Calculated properties

In-Ga-Zn oxide (amorphous, 2:1:2 metal atomic ratio), O atom (bonded to 2 In, 1 Ga and 1 Zn; 3.42 Å from the defect) at interstitial H (charge -1; as H on metal; nearest metals Zn at 1.6 Å, In at 1.9 Å, Ga at 3.4 Å, Zn at 3.5 Å and Zn at 3.5 Å) by HSE06 on r2SCAN geometries (remark: such values missed their lab check; a learned potential made the glass; usually not the lowest form at this charge; the sign means little, as η is near 1) → ¹⁷O quadrupole coupling constant (C_Q) 1.88 MHz
*CH3CH(CH2)OH → *CH3C(CH2)OH + *H over Pt(111) by optB88-vdW//rev-vdW-DF2 (remark: not checked against measurements) → energy of reaction with all species adsorbed separately -0.28 eV
CH3 adsorbate on the Al-terminated θ-CuAl2(001) surface carrying 2.2 dmap nm⁻², 1.83 nm² cell, dmap: 1-dimethylamino-2-propoxide by rev-vdW-DF2 (remark: this method missed its lab check on clean surfaces; the surface itself rearranges; the clean surface's cell may differ in width) → shift in adsorption energy vs. the clean surface (positive if weaker) 0.09 eV
amorphous Si3N4 substrate covered with NH2 at 4.3 per nm² and NH at 4.3 per nm², etch step (*N)SiF3 + HF(g) + HF(g) → *NH + HF(g) + SiF4(g) (HF breaking the last Si-N back bond, with a second HF as the proton's relay; once the site has reacted with 2 HF), reacting Si initially has nearest neighbors F at 1.57, 1.58 and 1.59 Å and N at 1.68 Å and loses its bond to the one at 1.68 Å, 1.16 nm² cell by r2SCAN+rVV10 (remark: a proton is already shared or passed in the adsorbed state; one patch of a glass that a learned potential made; one site of one small amorphous model; the reference surface relaxed to a lower form; the surface is metastable, as it has a lower form) → zero-point contribution to the pre-reaction co-adsorption energy of the two molecules 0.16 eV
the reaction SiHCl3* → SiHCl2* + Cl* on Si-terminated NbSi2(10-12) precovered with 9.1 Cl per nm², 1.53 nm² cell by r2SCAN+rVV10//rev-vdW-DF2 (remark: the same calculation in rev-vdW-DF2 missed its lab check on clean surfaces' barriers; the layer has a lower arrangement that the search missed; the surface itself rearranges; counts from the reactant's rearranged layer; the top may be too high, as its layer is in a higher form than the reactant's; the search may have missed a lower arrangement of the layer; may include a further rebuilding of the surface) → saddle-point energy with respect to the gaseous reactant 1.85 eV
zincblende indium(III) phosphide (F-43m, cubic), substitutional Tc on the In site (Tc_In), lowest-energy structure taken separately for each charge by HSE → (+1/0) CTL above the VBM 0.39 eV, rate of change with pressure of ET − EV for the (+1/0) level -19 meV/GPa, rate of change with pressure of EC − ET for the (+1/0) level 108 meV/GPa
cobalt monosilicide (P213, cubic), iodine trapped by the silicon vacancy, iodine with 7 Co and 6 Si in its coordination shell by r²SCAN (remark: not checked against measurements; the small cell strains the interstitial, raising its energy) → interstitial I–vacancy binding energy without zero-point correction (positive = attractive) 8.62 eV, interstitial I–vacancy binding energy including zero-point energy (positive = attractive) 8.62 eV
gaseous Ta(CH3O)(OH)4 by ωB97X-D3(BJ) → electric dipole magnitude 1.48 D
InF3 (01-12), ligand transfer F* + AlCl(CH3)2 → Cl* + AlF(CH3)2, which hands Cl to a top In atom (originally bonded to 6 F; already with 2 Cl in place of as many F), surface area of 1.17 nm² per cell by RPBE//r2SCAN+rVV10 (remark: r2SCAN+rVV10 missed its lab check on barriers; no saddle was found; the ligand ends on another atom) → activation energy from the adsorbed state 0.59 eV
In-Ga-Zn oxide (amorphous, 1:1:4 metal atomic ratio), metal with a share of the trapped electrons at interstitial H (charge -1; with two electrons trapped on metals) by r²SCAN (remark: such values missed their lab check, which had only other elements; a learned potential made the glass; some sites may ionize in a larger cell; some sites aren't minima in HSE06; some sites include a lasting rearrangement of the glass; most sites are probably less stable than at charge +1) → average absolute ¹¹⁵In quadrupole coupling constant C_Q for the 3 sites where In is bonded to 5 O 268 MHz
aqueous [Ca(C4H5O6)(H2O)7]⁺, square antiprismatic, singlet, ligand bound by 1 carboxyl O, protonated at alcohol O ×2 and carboxyl O; ligand, in any protonation state: L-tartrate by B3LYP-D4/C-PCM with no outer waters → distance from the Ca center to the coordinated carboxyl oxygen 2.405 Å, shortest Ca–O(water) distance 2.463 Å, Ca–H2O bond length (max) 2.525 Å
2H-phase MoTe2 (P63/mmc) with 3.12% V-for-Mo substitution (dopant concentration 4.1×10²⁰ cm⁻³), neutral dopants periodically arranged in the layered bulk, cell fixed to the undoped r2SCAN+rVV10 one, spin-orbit interaction omitted by TASK on r2SCAN+rVV10 geometries (remark: the same calculation in HSE06 missed its lab check) → increase in the optical gap ΔEg,opt (undoped host, rigid bands, equal hole density) 0.083 eV, optical effective mass of the undoped host at the same hole concentration in the rigid-band approximation 1.10 mₑ, bare plasma frequency ωp of the pristine host under rigid-band p-type doping to the same carrier density 0.712 eV
amorphous In-Zn oxide (In:Zn = 1:1), O atom (bonded to 2 In and 1 Zn; 3.69 Å from the defect) at an O vacancy holding one H (charge -1; as H on metal; the missing O was bonded to 3 In; nearest metals In at 2.1 Å, In at 2.2 Å, In at 2.3 Å, Zn at 3.1 Å and Zn at 3.2 Å) by LAK on r2SCAN geometries (remark: such values missed their lab check; a learned potential made the glass; it may ionize in a larger cell; metals trap two of the electrons, and in HSE06 such forms are almost never as stable as charge +1) → ¹⁷O quadrupole coupling constant (C_Q) 4.64 MHz
Si-backed O dangling bond (one Si neighbour) near the SiO2/Si(111) interface, 4.2 Å deep in a-SiO2, measured from interface 1 by HSE (remark: one site in one model; one charge is only metastable; the defect moves or rebonds away from this site; a nearby site is lower; a lower state of another sort isn't counted; its rebonding leaves an atom further out short of a bond; this method missed its lab check) → (0/-1) charge transition level above the Si VBM 2.35 eV, depth of the (0/-1) transition level below the Si conduction band edge -1.22 eV, (0/-1) charge transition level above the VBM of amorphous SiO2 5.90 eV, CTL (0/-1) depth below the a-SiO2 CBM 1.57 eV
clean anatase TiO2(101) surface, surface Ti atom (bonded to 5 O, and to F of the adsorbate; 0.8 Å below the adsorbate-free surface's top heavy atom) beside intact adsorbed hexafluoroacetylacetone (enol), surface coverage 0.86 nm⁻² by PBEsol ΔSCF on r2SCAN+rVV10 geometries (remark: its lab check passed, but had no case like this; its calibration, in a metal, may not carry over; at best metastable, as a reacted form is lower; less sure, as electrons probably drifted into a level that the hole pulls down; less sure for a transition metal in a compound) → EB(Ti 2p3/2) (adsorbate-free surface E_vac = 0, calibrated to one experimental line) 462.80 eV
amorphous Ga-Zn oxide (Ga:Zn = 5:1), O atom (bonded to 3 Ga; 2.68 Å from the defect) at interstitial H (charge +1; as a hydroxyl; nearest metals Ga at 2.3 Å, Zn at 2.3 Å, Ga at 2.6 Å, Ga at 2.7 Å and Ga at 2.8 Å) by LAK on r2SCAN geometries (remark: such values missed their lab check; a learned potential made the glass; includes a lasting rearrangement of the glass) → ¹⁷O quadrupole coupling constant (C_Q) 5.40 MHz